| compound | symmetry | system | functional | remark | result |
|---|---|---|---|---|---|
| Sb$_4$GaN$_4$As | I-4m2 | same cell size and shape as In$_4$GaN$_4$As | DFT-r2SCAN | - | mean distance to the nearest neighbour 2.156 Å; mean distance from the Sb site to its first shell of neighbours 2.190 Å |
| Cu2HgSnS4 | I-42m | at 4 GPa | DFT-r2SCAN | - | change in volume -4.867 % |
| Mn$_4$P$_2$O$_9$ | Pnma | - | DFT-HSE06 | - | net magnetic moment 1.33 μB per atom |
| Zn$_5$In$_2$Se$_8$ | I-4m2 | - | DFT-HSE06 | - | formation energy -0.79 eV per atom |
| Zr$_3$PdNi$_3$P$_4$ | Pm | - | PBEsol+DMFT | - | calculated band gap 0.00 eV |
| C$_4$H$_{12}$F$_4$O$_2$Se$_2$Sn$_2$ | P-1 | at a pressure of 4 GPa | r²SCAN+D3(BJ) | - | calculated band gap 3.77 eV |
| KBaBi | F-43m | - | DFT (LDA) | - | volume 45.3 Å³ per atom |
| BaSrPb$_2$S$_4$ | P2/m | same cell size and shape as BaSrPb$_2$Se$_4$ | DFT-r2SCAN | - | shear modulus (Hill average) 23.67 GPa; Young's modulus (Hill average) 57.10 GPa; Poisson's ratio (Hill average) 0.206; longitudinal speed of sound in a polycrystal 3.570 km/s; transverse speed of sound in a polycrystal 2.171 km/s |
| Ag$_3$CuS$_2$ | I4$_1$/a | (001) plane strained biaxially by +1.6% | AM05 | doubtful | hole mass (harmonic mean over directions) 0.651 m_e |
| AlNF | C2/m | - | rVV10 | doubtful | volume 21.7 Å³ per atom |
| KRuAlH$_6$ | P312 | - | DFT-HSE06 | - | calculated band gap 3.41 eV |
| Ni$_2$PdCuIn$_8$ | P422 | - | HSE12+SOC | - | density of states within about 0.4 eV of the Fermi level 0.310 states/eV per atom |
| Cu$_2$ZnGaTe$_4$ | Ama2 | - | r²SCAN+SOC | doubtful: it includes the strain energy of another functional's geometry | formation energy -0.32 eV per atom |
| MnCo$_3$Fe$_2$Ni$_2$ | P-4m2 | same cell size and shape as MnCo$_3$Pt$_2$Ni$_2$ | DFT-PBEsol | - | net magnetic moment 1.87 μB per atom |
| C15 ScCo$_2$ | - | - | DFT-r2SCAN | doubtful | elastic constant C11 112.4 GPa; elastic constant C12 149.2 GPa; elastic constant C44 32.08 GPa |
| MnTaNb | P3m1 | same cell size and shape as TiTaNb | DFT-HSE06 | - | calculated band gap 0.00 eV |
| Fe$_3$As$_2$O$_8$ | P-1 | (001) plane strained biaxially by +1% | PET-OMat-S (machine-learned potential) | - | volume 13.5 Å³ per atom |
| CAsF5N2OS2 | P21/c | - | r²SCAN+rVV10 | - | formation energy -1.23 eV per atom |
| CsTaCl6 | F-43m | - | DFT-HSE06 | - | calculated band gap 4.15 eV |
| C$_6$H$_2$Cl$_2$O$_4$ | P2$_1$/c | (001) plane strained biaxially by +2% | r²SCAN+D3(BJ) | - | calculated smallest direct gap 1.231 eV |
| C$_{48}$H$_{20}$Cl$_4$ | P-1 | - | rVV10 | without LO-TO splitting | highest zone-center phonon frequency 3178 cm⁻¹ |
| Nb4Co4SiGe3 | P-43m | - | DFT-PBEsol | - | calculated smallest direct gap 1.323 eV |
| Sr$_3$BiO$_6$ | R-3 | uniaxial strain ε = -1% along [0001] | DFT (LDA) | doubtful: the average over energy may be far from the value at the Fermi level itself, and can even change the other way | density of states within about 0.2 eV of the Fermi level 1.170 states/eV per atom |
| Ti$_2$CoNiGe$_2$ | Pmc2$_1$ | - | DFT-PBEsol | - | elastic Debye temperature 481.8 K |
| HgSnSeTe | R3m | - | DFT (LDA) | - | density of states within about 0.2 eV of the Fermi level 0.404 states/eV per atom; mean Fermi velocity 7.673 10⁵ m/s |
| PdAlSn | R3m | - | DFT-PBEsol | - | density of states within about 0.2 eV of the Fermi level 0.392 states/eV per atom; mean Fermi velocity 7.034 10⁵ m/s |
| Cs$_2$TlAlCl$_6$ | Fm-3m | (111) plane strained biaxially by -1.5% | DD-PBE0 | - | calculated band gap 5.95 eV |
| ecandrewsite (zinc metatitanate) | - | ε$_{biax}$ = +3% in the (0001) plane, all other strains zero | DFT-r2SCAN | - | energy relative to the unstrained cell 27.87 meV/atom; mean in-plane stress, positive in tension 13.77 GPa |
| Be$_4$RuGe | F-43m | - | optPBE-vdW | - | calculated band gap 0.00 eV |
| bromine | I-43m | - | GLLB-SC | - | mean electron effective mass 0.92 electron masses |
| Mn2RuAuSb2 | P-4m2 | - | DFT-PBEsol | - | calculated band gap 0.00 eV |
| GaB3N2P2 | - | sheet, +2% uniaxial strain in its plane, at right angles to a shortest lattice vector, other dimensions held | DFT-r2SCAN | doubtful | electron affinity 3.42 eV |